When a surface Al atom (bonded to 3 O, and to Cl of the adsorbate; 0.1 Å below the adsorbate-free surface's top heavy atom) beside reacted HCl (split into Cl (on Al) and H (on O)) on bare a-Al$_2$O$_3$ surface (adsorbate coverage of 0.90 per nm²) is calculated with PBEsol ΔSCF on r2SCAN+rVV10 geometries (remark: its lab check passed, but had no case like this; one small patch, and a learned potential made the glass; other products may be lower), the core-level Al 2p3/2 binding-energy shift (relative to the substrate's own line) is -0.03 eV.